Simulation summary

Compound & Symmetry & Method & Volume per atom [Å³/atom] \\
\hline
hafnium tantalum chromium nitride HfTaCrN$_{3}$ & Imm2 & SevenNet-0 (machine-learned potential) & 10.6 \\
B2 TiZn & - & PBEsol & 14.9 \\